{"formula": "Bi3SbTe6", "case": "sheet, uniaxial strain εxx = -1.2%, x ∥ shortest lattice vector", "xc": "HSE06@PBE", "valence band maximum below the vacuum level [eV]": 5.5}
{"formula": "InSbSeTe2", "case": "sheet", "xc": "HSE06@PBE", "remark": "doubtful: the step to a band edge, which was taken from another method's bands, may not hold here", "valence band maximum below the vacuum level [eV]": 5.3}
{"formula": "Hf4S12SnV", "case": "sheet", "xc": "GGA-PBEsol", "remark": "doubtful: the run may have ended in a false, metastable or unconverged electronic or spin state", "valence band maximum below the vacuum level [eV]": 6.0}
{"formula": "Cl2IPSc2", "case": "sheet", "xc": "rev-vdW-DF2", "valence band maximum below the vacuum level [eV]": 4.9}
{"formula": "WTe2 (tungsten(IV) telluride)", "case": "sheet, in-plane εxx = εyy = +3%", "xc": "SCAN", "valence band maximum below the vacuum level [eV]": 5.0}
{"formula": "Bi2SeTe2", "case": "sheet", "xc": "HSE06", "remark": "doubtful", "valence band maximum below the vacuum level [eV]": 6.2}
{"formula": "MoS5SeW2", "case": "sheet", "xc": "GGA-PBEsol", "remark": "doubtful", "valence band maximum below the vacuum level [eV]": 5.9}
{"formula": "HfO3TeZr", "case": "sheet, uniaxial strain εxx = -1%, x ∥ shortest lattice vector", "xc": "HSE06@PBE", "remark": "doubtful", "valence band maximum below the vacuum level [eV]": 5.1}
{"formula": "In6SSe5", "case": "sheet, uniaxial strain εxx = -2%, x ∥ shortest lattice vector", "xc": "r²SCAN", "valence band maximum below the vacuum level [eV]": 6.3}
{"formula": "MgO2Sn", "case": "sheet, in-plane εxx = εyy = -2%", "xc": "LDA", "remark": "doubtful: it relaxed to a cell whose proportions differ from the given one's by over 8%", "valence band maximum below the vacuum level [eV]": 5.3}
{"formula": "NbReS6W", "case": "sheet", "xc": "GGA-PBEsol", "valence band maximum below the vacuum level [eV]": 5.8}
{"formula": "Pt4S4Te3Se", "case": "sheet", "xc": "HSE06", "remark": "doubtful", "valence band maximum below the vacuum level [eV]": 5.4}
{"formula": "HfS2 (hafnium(IV) sulfide)", "case": "sheet", "xc": "GGA-PBE", "valence band maximum below the vacuum level [eV]": 6.7}
{"formula": "CdCl2", "case": "sheet, +1% uniaxial strain in its plane, at right angles to a shortest lattice vector", "xc": "GGA-PBE", "valence band maximum below the vacuum level [eV]": 8.0}
{"formula": "MoS2Te2W", "case": "sheet, in-plane εxx = εyy = +3%", "xc": "vdW-DF-cx", "valence band maximum below the vacuum level [eV]": 5.1}
{"formula": "GaIn3SSe3", "case": "sheet, in-plane εxx = εyy = -1.5%", "xc": "HSE06@PBE", "valence band maximum below the vacuum level [eV]": 6.5}